Li3MoS3F3 (R3, #146) | optB88-vdW | ΔEf -2.00 eV per atom
Ca4BiTe2I (I4/mmm, #139) | r²SCAN+D4+SOC | calculated minimum direct band gap 0.975 eV
CsTaTeO6 (P312) | HSE06 (remark: doubtful: it includes the strain energy of another functional's geometry) | ΔEf -1.98 eV per atom
GaAl5P5As (Cm) | PBEsol | longitudinal sound speed in the polycrystalline material 7.076 km/s | S-wave velocity of the polycrystalline material 3.970 km/s | elastic-constant Debye temperature TD 478.4 K
LaHI2 (P6_3/mmc, #194) | rVV10 | conduction-band effective mass 1.45 m_e
D022 vanadium trialuminide, +1% (110) biaxial strain, out-of-plane dimension fixed | WC | near-Fermi-level density of states (DOS, window half-width ≈ 0.2 eV) 0.255 states/eV per atom | Fermi-surface average of vF 1.987 10⁵ m/s
Cs2Rb6Te3Se (Fmm2, #42) | HSE06 | average distance from Se to its 8 nearest neighbors 3.606 angstrom
Cd4HgSe5 (R3m, #160) | HSE06 | ΔEf -0.68 eV per atom
Mg3Au2Cu (Cmmm) | PBEsol | ΔEf -0.42 eV per atom
Sn2Sc2Te5 (P-3m1, #164) | mBEEF (remark: doubtful: it includes the strain energy of another functional's geometry) | ΔEf -0.80 eV per atom
Ga7P6As (R3m, #160) | PBEsol (remark: doubtful) | static dielectric constant ε0 13.0
TiNb3C2P2 (P3m1, #156) | MACE-MPA-0 (machine-learned potential) | c44 164.8 GPa | Poisson's ratio (Hill) 0.263 | longitudinal sound speed in the polycrystalline material 7.953 km/s | S-wave velocity of the polycrystalline material 4.509 km/s | elastic-constant Debye temperature TD 628.3 K
Ga5As4Sb (Cm, #8) | MACE-MPA-0 (machine-learned potential) | B0 57 GPa
Y2PTe (R-3m, #166) | HSE06 (remark: without LO-TO splitting) | ω_max(Γ) 301 cm^-1
Li7O2Cl3 (I4/mmm, #139) | WC | average volume per atom 12.6 Å³/atom
YCuSnSe3 (Ama2) | r²SCAN | ΔEf -1.09 eV per atom